Simulation summary

According to HSE06 hybrid DFT, an O vacancy close to the interface between SiO₂ and the underlying Si₃N₄ (5.1 Å into the amorphous SiO2 from interface 1, at a site bonded to 2 Si) (remark: one site in one model; a metastable level; includes a wider rearrangement of the stack; this method missed its lab check; includes rebonding) has a vertical level above valence band of amorphous Si3N4 (charge +1 to 0) of 4.10 eV, a relaxation energy after the vertical transition (charge +1 to 0) of 3.11 eV and a mass-weighted displacement ΔQ between the charge states (+1/0) of 18.0 amu^½ Å.